Computed values

K2Ag4Se3 (C2/m); DFT-r2SCAN; elastic shear modulus 12.8 GPa; Young's modulus (Y) 33.9 GPa; Poisson's ratio (μ) 0.33; ρ_calc 5.49 g/cm3; bulk modulus (K) 32.3 GPa; universal anisotropy index A^U 0.39
NbLuN2 (P63/mmc); DFT-r2SCAN; elastic shear modulus 187 GPa; Young's modulus (Y) 453 GPa; Poisson's ratio (μ) 0.21; ρ_calc 10.5 g/cm3; bulk modulus (K) 261 GPa; universal anisotropy index A^U 0.02
ordered BaTe0.75Se0.25 (Pmmm); r²SCAN+rVV10; elastic shear modulus 19.7 GPa; Young's modulus (Y) 49.5 GPa; Poisson's ratio (μ) 0.26; ρ_calc 5.07 g/cm3; bulk modulus (K) 34.1 GPa; universal anisotropy index A^U 1.5
CuK4CsAs2 (P63/mmc); r²SCAN+rVV10; elastic shear modulus 7.7 GPa; Young's modulus (Y) 20.2 GPa; Poisson's ratio (μ) 0.32; ρ_calc 3.08 g/cm3; bulk modulus (K) 18.6 GPa; universal anisotropy index A^U 3.0
laurionite-type PbOHBr; DFT-r2SCAN; elastic shear modulus 11.9 GPa; Young's modulus (Y) 31.7 GPa; Poisson's ratio (μ) 0.33; ρ_calc 6.55 g/cm3; bulk modulus (K) 30.1 GPa; universal anisotropy index A^U 0.18 [measured: density = 6.721 g/cm³ (rhombic (laurionite-type, bromolaurionite), single crystal, 292 K, printed as specific gravity)]
Al2YSi2 (P-3m1); DFT-r2SCAN; elastic shear modulus 46.4 GPa; Young's modulus (Y) 117 GPa; Poisson's ratio (μ) 0.26; ρ_calc 3.30 g/cm3; bulk modulus (K) 83.2 GPa; universal anisotropy index A^U 0.57
Sm4Ge3S12 (R3c); DFT-r2SCAN; elastic shear modulus 13.4 GPa; Young's modulus (Y) 37.2 GPa; Poisson's ratio (μ) 0.39; ρ_calc 4.70 g/cm3; bulk modulus (K) 57.1 GPa; universal anisotropy index A^U 4.9 [measured: density = 4.73 g/cm³ (rhombohedral R3c, X-ray density)]
AlPtRhMn (I-4m2); DFT-r2SCAN; elastic shear modulus 85.4 GPa; Young's modulus (Y) 224 GPa; Poisson's ratio (μ) 0.31; ρ_calc 11.2 g/cm3; bulk modulus (K) 198 GPa; universal anisotropy index A^U 0.80
C10H12N4O5S (P1); r²SCAN+rVV10; elastic shear modulus 8.0 GPa; Young's modulus (Y) 21.3 GPa; Poisson's ratio (μ) 0.32; ρ_calc 1.71 g/cm3; bulk modulus (K) 18.9 GPa; universal anisotropy index A^U 3.1
La2Ni4Zn5 (Fmmm); DFT-r2SCAN; elastic shear modulus 36.4 GPa; Young's modulus (Y) 97.1 GPa; Poisson's ratio (μ) 0.33; ρ_calc 7.56 g/cm3; bulk modulus (K) 96.7 GPa; universal anisotropy index A^U 0.66
Zn4P6N12Se (I-43m); DFT-r2SCAN; elastic shear modulus 86.0 GPa; Young's modulus (Y) 220 GPa; Poisson's ratio (μ) 0.28; ρ_calc 4.14 g/cm3; bulk modulus (K) 166 GPa; universal anisotropy index A^U 0.23 [measured: density = 4.12 g/cm³ (cubic, calculated from X-ray cell)]
PtLaSb (P63mc); r²SCAN+rVV10; elastic shear modulus 37.0 GPa; Young's modulus (Y) 98.6 GPa; Poisson's ratio (μ) 0.33; ρ_calc 10 g/cm3; bulk modulus (K) 89.7 GPa; universal anisotropy index A^U 0.44
Ag2HfAs2O6 (C2/m); DFT-r2SCAN; elastic shear modulus 24.9 GPa; Young's modulus (Y) 64.1 GPa; Poisson's ratio (μ) 0.29; ρ_calc 5.72 g/cm3; bulk modulus (K) 35.7 GPa; universal anisotropy index A^U 3.9
Y3Au4Ga7 (C2/m); DFT-r2SCAN; elastic shear modulus 47.2 GPa; Young's modulus (Y) 122 GPa; Poisson's ratio (μ) 0.30; ρ_calc 9.61 g/cm3; bulk modulus (K) 99.3 GPa; universal anisotropy index A^U 0.27
NiN8H12O6 (P-3c1); r²SCAN+rVV10; elastic shear modulus 10.4 GPa; Young's modulus (Y) 29.0 GPa; Poisson's ratio (μ) 0.39; ρ_calc 2.24 g/cm3; bulk modulus (K) 43.4 GPa; universal anisotropy index A^U 2.6
Ba4AsO (Cm); r²SCAN+rVV10; elastic shear modulus 6.9 GPa; Young's modulus (Y) 17.6 GPa; Poisson's ratio (μ) 0.28; ρ_calc 3.97 g/cm3; bulk modulus (K) 12.5 GPa; universal anisotropy index A^U 0.81